First-principles data

According to PBEsol, NaSnS₂ (#166) has a heat of formation of -0.73 eV atom⁻¹.

According to PBE, ZrTiO4 (P2/c) has a cell volume per atom of 13.2 A^3/atom.

At the PBE level, the (110) surface of PdNiSi2 (P4mm) (9.1 Å film) shows a work function of 4.68 eV.

At the PBE+D3 level, CdHgZn₂S₄(010) surface (#8) (7.9 Å thick film) shows a valence band maximum below the vacuum level of 5.99 eV.

According to r2SCAN, the (110) surface of BN (F-43m) (7.7 Å film) has a valence band maximum below the vacuum level of 6.81 eV.

At the PBE level, a Zn dopant on an Al site (Zn_Al) in zinc-blende AlP (#216) (1 in every 27 substituted) shows a substitution energy of 1.64 eV.

At the PBEsol level, neutral In on the As site (In_As) (site 5 of 5) in ordered In₀.₆Ga₀.₄As (#8) (cell size N_atoms = 30) shows a theoretical energy of the lowest unoccupied state relative to the highest occupied state of 0.000 eV.

According to r2SCAN, a (0001) film of Pb3Sn (about 11 Å thick, with In for the outermost Pb) (remark: doubtful) has a density of electronic states g(E) within roughly 0.2 eV on either side of the Fermi level of 0.421 states/eV per atom.

At the PW91 level, LiGaO₂(100) surface (#33) (5.4 Å thick film) shows a valence band maximum below the vacuum level of 5.97 eV.

At the PBE level, K₂Pb₂Si₂O₇ (#147) shows a c33 of 57.11 GPa, a c44 of 13.22 GPa, a ν_VRH of 0.273, a longitudinal sound speed in the polycrystalline material of 3.731 km/s, a transverse elastic wave velocity in the polycrystal of 2.086 km/s and an elastic-constant Debye temperature T_D of 267.8 K.

At the PBEsol+D3(BJ) level, the (010) surface of In2GaAs2Sb (Imm2) (19.6 Å film) shows an electron affinity χ of 4.23 eV.

According to PBEsol, a Ti dopant on a Hf site (Ti_Hf) in ordered Hf₀.₂₅Zr₀.₇₅C (#65) (biaxial ε_∥ = -2.4% on (110), doping level 1/4) has a length of lattice vector a of 6.423 angstrom, a lattice parameter b of 6.639 angstrom, a c of 4.542 angstrom, a mean dopant-site bond length (CN = 6) of 2.258 angstrom and a volume change per atom of -0.526 %.